hybrid DFT (HSE06) run on monoclinic gallium(III) oxide, Fe_{Ga}–Li_{Ga}, charge 0, spin 5/2, on the Ga site with 4 O at a mean 1.84 Å and the Ga site with 6 O at a mean 2.00 Å, about C1 symmetry, nucleus: O with 1 Fe at 1.73 Å, 1 Ga at 1.87 Å and 1 Li at 1.96 Å, 1.73 Å from the atom with the most spin finished: ¹⁷O hyperfine coupling (A_xx + A_yy + A_zz)/3 = -5.73 MHz, anisotropic ¹⁷O hyperfine coupling constant b (A∥ = a + 2b) = 6.45 MHz, oxygen-17 quadrupole coupling constant (QCC) = -6.85 MHz, electric field gradient asymmetry parameter = 0.35, spin density integrated over the atom's Voronoi cell = 0.122 electrons, PAW-sphere s spin population of the atom = 0.004 electrons
hybrid DFT (HSE06) run on α-quartz germania, P_{Ge}–Y_{Ge}, charge +1, spin 1/2, about C1 symmetry, nucleus: O with 1 Ge at 1.81 Å and 1 Y at 2.48 Å, with the most spin (remark: a lower, rearranged state exists) finished: ¹⁷O hyperfine coupling (A_xx + A_yy + A_zz)/3 = -45.6 MHz, anisotropic ¹⁷O hyperfine coupling constant b (A∥ = a + 2b) = -135 MHz, oxygen-17 quadrupole coupling constant (QCC) = -14.3 MHz, electric field gradient asymmetry parameter = 0.80, spin density integrated over the atom's Voronoi cell = 0.932 electrons, PAW-sphere s spin population of the atom = 0.013 electrons
PBEsol on HSE06 geometries run on hafnia (Pca2_1), Ti_{Hf}–Vac_{O}, charge +1, spin 1/2, on the O site with 4 Hf at a mean 2.18 Å, about C1 symmetry, nucleus: O with 2 Hf at 2.03 to 2.09 Å and 1 Ti at 2.04 Å, 2.04 Å from the atom with the most spin (remark: the electron may be partly the host's own) finished: ¹⁷O hyperfine coupling (A_xx + A_yy + A_zz)/3 = 1.88 MHz, anisotropic ¹⁷O hyperfine coupling constant b (A∥ = a + 2b) = -2.22 MHz, oxygen-17 quadrupole coupling constant (QCC) = 1.28 MHz, spin density integrated over the atom's Voronoi cell = 0.014 electrons
hybrid DFT (HSE06) run on HfZrO4 (Pc), Co on Hf's site, polar orthorhombic phase, Hf and Zr in alternate (001) planes, charge +1, spin 1, about C1 symmetry, nucleus: O with 1 Co at 1.85 Å and 2 Zr at 2.09 to 2.21 Å, 1.85 Å from the atom with the most spin (remark: a lower, rearranged state exists; the ground state is unsure) finished: ¹⁷O hyperfine coupling (A_xx + A_yy + A_zz)/3 = -3.91 MHz, anisotropic ¹⁷O hyperfine coupling constant b (A∥ = a + 2b) = -6.68 MHz, oxygen-17 quadrupole coupling constant (QCC) = -7.00 MHz, electric field gradient asymmetry parameter = 0.42, spin density integrated over the atom's Voronoi cell = -0.004 electrons, PAW-sphere s spin population of the atom = 0.001 electrons
hybrid DFT (HSE06) run on rutile (titanium dioxide), Ru_{Ti} center, charge +2, spin 1, about C2 symmetry, nucleus: O with 1 Ru at 1.80 Å and 2 Ti at 2.13 Å, 1.8 Å from the atom with the most spin finished: ¹⁷O hyperfine coupling (A_xx + A_yy + A_zz)/3 = -4.88 MHz, anisotropic ¹⁷O hyperfine coupling constant b (A∥ = a + 2b) = -11.0 MHz, oxygen-17 quadrupole coupling constant (QCC) = -3.82 MHz, electric field gradient asymmetry parameter = 0.82, spin density integrated over the atom's Voronoi cell = 0.136 electrons, PAW-sphere s spin population of the atom = 0.002 electrons
DD-PBE0 on HSE06 geometries run on hexagonal lanthana (P-3m1), Co_{La} center, charge +2, spin 3, about Cs symmetry, nucleus: O with 1 Co at 1.79 Å and 3 La at 2.60 to 2.77 Å, 1.79 Å from the atom with the most spin, mean of 2 alike (remark: a lower, rearranged state exists) finished: ¹⁷O hyperfine coupling (A_xx + A_yy + A_zz)/3 = -11.9 MHz, anisotropic ¹⁷O hyperfine coupling constant b (A∥ = a + 2b) = 2.11 MHz, oxygen-17 quadrupole coupling constant (QCC) = 2.39 MHz, spin density integrated over the atom's Voronoi cell = 0.477 electrons
hybrid DFT (HSE06) run on rutile SnO2 (P42/mnm), Mo on Sn's site, charge 0, spin 1, about C2h symmetry, nucleus: O with 1 Mo at 2.03 Å and 2 Sn at 2.07 to 2.08 Å, 2.03 Å from the atom with the most spin, mean of 2 alike finished: ¹⁷O hyperfine coupling (A_xx + A_yy + A_zz)/3 = 2.03 MHz, anisotropic ¹⁷O hyperfine coupling constant b (A∥ = a + 2b) = 1.20 MHz, oxygen-17 quadrupole coupling constant (QCC) = 4.90 MHz, electric field gradient asymmetry parameter = 0.42, spin density integrated over the atom's Voronoi cell = 0.046 electrons, PAW-sphere s spin population of the atom = -0.001 electrons
r2SCAN on HSE06 geometries run on α-quartz SiO2 (P3221), Hf on Si's site next to N on O's site, charge +2, spin 1/2, about C1 symmetry, nucleus: O with 1 N at 1.32 Å and 1 Si at 1.74 Å, 1.32 Å from the atom with the most spin (remark: in a test radical the isotropic part was over 25% off the all-electron value) finished: ¹⁷O hyperfine coupling (A_xx + A_yy + A_zz)/3 = -47.3 MHz, anisotropic ¹⁷O hyperfine coupling constant b (A∥ = a + 2b) = -51.6 MHz
hybrid DFT (HSE06) run on tetragonal STO, Tc_{Ti} center, charge +1, spin 1, about C1 symmetry, nucleus: O with 1 Tc at 1.94 Å, 1 Ti at 2.02 Å and 2 Sr at 2.69 to 2.74 Å, 1.94 Å from the atom with the most spin (remark: some of the distortion may be the host's own) finished: ¹⁷O hyperfine coupling (A_xx + A_yy + A_zz)/3 = -0.73 MHz, anisotropic ¹⁷O hyperfine coupling constant b (A∥ = a + 2b) = -5.75 MHz, oxygen-17 quadrupole coupling constant (QCC) = -2.42 MHz, electric field gradient asymmetry parameter = 0.78, spin density integrated over the atom's Voronoi cell = 0.056 electrons, p-orbital spin population in the atom's PAW sphere = 0.031 electrons
PBEsol on HSE06 geometries run on wurtzite ZnO (P63mc), S on O's site next to S on O's site, charge +1, spin 1/2, about Cs symmetry, nucleus: O with 4 Zn at 1.93 to 1.99 Å, 3.36 Å from the atom with the most spin, mean of 4 alike (remark: this charge is never the stable one) finished: ¹⁷O hyperfine coupling (A_xx + A_yy + A_zz)/3 = -0.64 MHz, anisotropic ¹⁷O hyperfine coupling constant b (A∥ = a + 2b) = -2.62 MHz, oxygen-17 quadrupole coupling constant (QCC) = -0.65 MHz, spin density integrated over the atom's Voronoi cell = 0.015 electrons
hybrid DFT (HSE06) run on alpha-aluminum oxide (R-3c), Si_{Al}–Zn_{Al}, charge -1, spin 1/2, about C1 symmetry, nucleus: O with 3 Al at 1.80 to 1.91 Å, 2.3 Å from the atom with the most spin (remark: this charge is never the stable one) finished: ¹⁷O hyperfine coupling (A_xx + A_yy + A_zz)/3 = -97.1 MHz, anisotropic ¹⁷O hyperfine coupling constant b (A∥ = a + 2b) = -11.9 MHz, oxygen-17 quadrupole coupling constant (QCC) = 2.44 MHz, electric field gradient asymmetry parameter = 0.71, spin density integrated over the atom's Voronoi cell = 0.086 electrons, PAW-sphere s spin population of the atom = 0.011 electrons
hybrid DFT (HSE06) run on cubic yttria (Ia-3), O_{i}–O_{i}, charge -1, spin 1/2, about C1 symmetry, nucleus: O with 1 O at 2.22 Å and 4 Y at 2.26 to 2.36 Å, 2.22 Å from the atom with the most spin (remark: this charge is never the stable one) finished: ¹⁷O hyperfine coupling (A_xx + A_yy + A_zz)/3 = -71.2 MHz, anisotropic ¹⁷O hyperfine coupling constant b (A∥ = a + 2b) = -60.0 MHz, oxygen-17 quadrupole coupling constant (QCC) = -5.96 MHz, electric field gradient asymmetry parameter = 0.23, spin density integrated over the atom's Voronoi cell = 0.372 electrons, PAW-sphere s spin population of the atom = 0.011 electrons
hybrid DFT (HSE06) run on monoclinic ZrO2 (P21/c), Ge on Zr's site next to Hf on Zr's site, charge +1, spin 1/2, about C1 symmetry, nucleus: O with 1 Ge at 1.92 Å, 1 Hf at 2.26 Å and 2 Zr at 2.28 to 2.79 Å, 2.46 Å from the atom with the most spin finished: ¹⁷O hyperfine coupling (A_xx + A_yy + A_zz)/3 = -17.2 MHz, anisotropic ¹⁷O hyperfine coupling constant b (A∥ = a + 2b) = -17.1 MHz, oxygen-17 quadrupole coupling constant (QCC) = -4.55 MHz, electric field gradient asymmetry parameter = 0.68, spin density integrated over the atom's Voronoi cell = 0.100 electrons, PAW-sphere s spin population of the atom = 0.003 electrons
PBEsol on HSE06 geometries run on zircon-type ZrSiO4, H_{i}–H_{i}, charge -1, spin 1/2, about C1 symmetry, nucleus: O with 1 Si at 1.61 Å and 2 Zr at 2.22 to 2.23 Å, 2.23 Å from the atom with the most spin (remark: this charge is never the stable one) finished: ¹⁷O hyperfine coupling (A_xx + A_yy + A_zz)/3 = 3.20 MHz, anisotropic ¹⁷O hyperfine coupling constant b (A∥ = a + 2b) = -0.56 MHz, spin density integrated over the atom's Voronoi cell = 0.015 electrons